| Crystal | Space group | System | Method | Remark | Result |
|---|---|---|---|---|---|
| CeAg2N2 | P-3m1 | -1.2% biaxial strain in the (0001) plane | r2SCAN-L | - | density of states within about 0.2 eV of the Fermi level 0.231 states/eV per atom; energy relative to the unstrained cell 2.629 meV/atom; mean in-plane stress, positive in tension -2.139 GPa |
| Pd3S | Cmcm | +2% biaxial strain in the (010) plane, other dimensions held | DFT-PBEsol | - | density of states within about 0.2 eV of the Fermi level 0.416 states/eV per atom; energy relative to the unstrained cell 11.10 meV/atom; mean in-plane stress, positive in tension 5.521 GPa |
| Ta2Si | I4/mcm | +2.4% uniaxial strain along [110] | DFT (LDA) | - | density of states within about 0.2 eV of the Fermi level 0.568 states/eV per atom |
| CuTaSi | P63/mmc | - | optB86b-vdW | - | density of states within about 0.2 eV of the Fermi level 0.304 states/eV per atom |
| TaCs2Br6 | P-3m1 | - | MS-PBEl | - | density of states within about 0.2 eV of the Fermi level 1.393 states/eV per atom |
| MoTa2Cd | P4/mmm | - | DFT-HSE06 | doubtful | density of states within about 0.2 eV of the Fermi level 0.226 states/eV per atom; mean Fermi velocity 3.852 10⁵ m/s |
| GaRh2YGe | P4/nmm | - | DFT-PBEsol | - | density of states within about 0.2 eV of the Fermi level 0.613 states/eV per atom; shear modulus (Hill average) 39.29 GPa; Young's modulus (Hill average) 108.4 GPa; elastic constant C11 186.0 GPa; elastic constant C12 129.4 GPa; elastic constant C13 132.1 GPa |
| Cu3Mg | Pm-3m | on the lattice of Cu3Ag | r2SCAN-L | - | density of states within about 0.2 eV of the Fermi level 0.313 states/eV per atom |
| SnCu4Sc | F-43m | - | HSE12 | - | density of states within about 0.2 eV of the Fermi level 0.502 states/eV per atom |
| SnY4SiS2 | I-4m2 | - | rev-vdW-DF2 | - | density of states within about 0.2 eV of the Fermi level 0.235 states/eV per atom |
| TaO2 | Fmm2 | - | MS1 | - | density of states within about 0.2 eV of the Fermi level 0.555 states/eV per atom; mean Fermi velocity 2.408 10⁵ m/s |
| NiAs-type NbS | P63/mmc | +3% uniaxial strain along [1-100], other dimensions held | DFT (LDA) | - | density of states within about 0.2 eV of the Fermi level 0.696 states/eV per atom; mean Fermi velocity 4.999 10⁵ m/s |
| Hf4Se | Pm-3m | - | DFT-r2SCAN | - | density of states within about 0.2 eV of the Fermi level 0.592 states/eV per atom; shear modulus (Hill average) 61.37 GPa; Young's modulus (Hill average) 157.9 GPa; elastic constant C11 278.6 GPa; elastic constant C12 45.64 GPa; elastic constant C44 38.77 GPa |
| Ni4PtPdMn4 | P4/m | - | DFT (LDA) | - | density of states within about 0.2 eV of the Fermi level 0.836 states/eV per atom; spin polarisation near the Fermi level 26.65 %; largest spin moment on one atom 3.191 μB; magnetocrystalline anisotropy (positive for an easy axis) 0.062 meV/atom; magnetocrystalline anisotropy per volume (positive for an easy axis) 0.833 MJ/m³; orbital moment of the most magnetic element 0.029 μB |
| L10 IrTi | - | +3.6% shear strain between [001] and [100] | DFT (LDA) | - | density of states within about 0.2 eV of the Fermi level 0.979 states/eV per atom; mean Fermi velocity 4.418 10⁵ m/s; energy relative to the unstrained cell 4.431 meV/atom; shear stress 2.895 GPa |
| AlSnIr2Fe2Ti2 | P-4m2 | - | WC | - | density of states within about 0.2 eV of the Fermi level 0.416 states/eV per atom; spin polarisation near the Fermi level 94.00 %; largest spin moment on one atom 0.641 μB |